With DD-r2SCAN, we obtain for Sr on Ga's site in beta-Ga2O3 (space group C2/m) (on the Ga site with 6 O neighbours at a mean 2.00 Å, net spin 1 μB at charge +2 and 2 μB at charge +1) (remark: the same atoms are lower as another defect; the spin is unsure; may be a broken-symmetry spin state; the carrier's state changes on the way, so the curve is extrapolated; from an extrapolated curve; such barriers missed their lab check, and real ones can be far lower) a classical thermal barrier for electron capture from the 1D configuration-coordinate model, starting charge state +2 of 1.65 eV.